Computed values

We ran DFT (r2SCAN) on triclinic Ni₃Ta₇O₂₀ (space group P-1) (remark: the magnetic order is undecided) and found that its maximum local moment m_max is 1.66 μ_B, its magnetisation μ_0M is 0.07 T and its magnetic energy difference ΔE = E_other − E_FM (lowest-energy other order) is 0.0 meV per magnetic atom. When monoclinic Mn₂Co₅Ir₁₃ (space group Cm) is calculated with DFT (r2SCAN) (remark: the magnetic order is undecided), the maximum local moment m_max is 3.52 μ_B, the magnetisation μ_0M is 0.00 T, the abs((N_↑ − N_↓)/(N_↑ + N_↓)) at E_F is 0.00 % and the magnetic energy difference ΔE = E_other − E_FM (lowest-energy other order) is -69 meV per magnetic atom. We ran DFT (r2SCAN) on monoclinic La₂BC (space group C2/m) (remark: the magnetic order is undecided) and found that its maximum local moment m_max is 0.04 μ_B, its magnetisation μ_0M is 0.04 T and its abs((N_↑ − N_↓)/(N_↑ + N_↓)) at E_F is 10 %. We ran r²SCAN+rVV10 on triclinic TcTe₇S₄O₂₈ (space group P1) (remark: the magnetic order is undecided) and found that its maximum local moment m_max is 1.59 μ_B, its magnetisation μ_0M is 0.06 T and its magnetic energy difference ΔE = E_other − E_FM (lowest-energy other order) is 0.0 meV per magnetic atom.